{"compound": "the reaction HCOOH* → CHOH* + O* on Ru(10-15) precovered with 0.6 cymene per nm²", "system": "1.69 nm² cell, cymene: p-cymene", "method": "harmonic transition-state theory on RPBE//rev-vdW-DF2", "remark": "the barrier may be far too high, as the path may not begin at the reactant's lowest pose; the search may have missed a lower arrangement of the layer", "log10 of the backward rate constant in s⁻¹ (300 °C, per site at unit coverages)": -1.8}
{"compound": "reaction CH* → C* + H* on Co/Si-terminated CoSi(100) precovered with 15.4 Si per nm²", "system": "1.17 nm² surface supercell", "method": "harmonic transition-state theory on rev-vdW-DF2", "remark": "this method missed its lab check on clean surfaces' barriers; the surface itself rearranges; the layer rearranges into a higher form than its reference, and a lower one may exist", "log10 of the backward rate constant in s⁻¹ (300 °C, per site at unit coverages)": 1.0}